Calculated properties

## Mo₂Al [P3̄m1, #164]
PBEsol results
density of states within about 0.4 eV of the Fermi level: 0.508 states/eV per atom
highest zone-centre vibration of the computed cell: 377.1 cm⁻¹

## Ir₂CoNiCu₂Al₆ [I4mm, #107]
HSE06 results
density of states within about 0.4 eV of the Fermi level: 0.204 states/eV per atom
shear modulus (Hill average): 103.2 GPa
Young's modulus (Hill average): 259.6 GPa
highest zone-centre vibration of the computed cell: 416.5 cm⁻¹
energy of mixing from IrCoCuAl3 and IrNiCuAl3 in the P4mm structure: 38.66 meV/atom
Poisson's ratio (Hill average): 0.258

## La₂YFe₃Si₆ [C2/m, #12]
HSE06 results
density of states within about 0.4 eV of the Fermi level: 0.545 states/eV per atom
highest zone-centre vibration of the computed cell: 399.8 cm⁻¹
energy of mixing from LaFeSi2 and YFeSi2 in the R-3m structure: 11.71 meV/atom

## Li3Ga3SSe5 [Cm]
r2SCAN+D3(BJ) results
density of states within about 0.4 eV of the Fermi level: 0.437 states/eV per atom

## RuPtNiAl3 [P4mm]
r²SCAN results
density of states within about 0.4 eV of the Fermi level: 0.292 states/eV per atom

## La3Bi6SbAs2 [C2/m], -1% biaxial strain in the (010) plane
HSE06 results
density of states within about 0.4 eV of the Fermi level: 0.464 states/eV per atom
energy relative to the unstrained cell: 2.198 meV/atom
mean in-plane stress, positive in tension: -1.234 GPa

## Sn2ReMoS8 [P3m1]
LDA+SOC results
density of states within about 0.4 eV of the Fermi level: 0.232 states/eV per atom

## TiMoN2 [P-6], on the lattice of ZrMoN2
r²SCAN results
density of states within about 0.4 eV of the Fermi level: 0.238 states/eV per atom

## Ir₃RhCu [Cm, #8]
PBEsol results
density of states within about 0.4 eV of the Fermi level: 0.979 states/eV per atom
shear modulus (Hill average): 165.2 GPa
Young's modulus (Hill average): 423.0 GPa
highest zone-centre vibration of the computed cell: 224.2 cm⁻¹
Poisson's ratio (Hill average): 0.280
longitudinal speed of sound in a polycrystal: 5.436 km/s

## Mg6Ga3Si2Ge [C2]
BEEF-vdW results
density of states within about 0.4 eV of the Fermi level: 0.226 states/eV per atom
energy of mixing from Mg2GaSi and Mg2GaGe in the Amm2 structure: 0.748 meV/atom

## WPt [Pmma, #51]
r²SCAN results
density of states within about 0.4 eV of the Fermi level: 0.551 states/eV per atom
highest zone-centre vibration of the computed cell: 188.4 cm⁻¹

## TiMo₃Se₂Te₆ [P3m1, #156]
LDA results
density of states within about 0.4 eV of the Fermi level: 0.318 states/eV per atom

## antiperovskite Sc₃SnC
r²SCAN results
density of states within about 0.4 eV of the Fermi level: 0.445 states/eV per atom
shear modulus (Hill average): 87.62 GPa
Young's modulus (Hill average): 206.6 GPa
elastic constant C11: 234.5 GPa
elastic constant C12: 43.81 GPa
elastic constant C44: 82.82 GPa

## Ti₃C₂Sn MAX phase
PBEsol results
density of states within about 0.4 eV of the Fermi level: 0.331 states/eV per atom

## TaMo₃S₄Se₂Te₂ [P3m1, #156]
optB88-vdW results
density of states within about 0.4 eV of the Fermi level: 0.377 states/eV per atom

## AlPb [P4/mmm, #123]
r2SCAN+rVV10 results
remark: doubtful
density of states within about 0.4 eV of the Fermi level: 0.511 states/eV per atom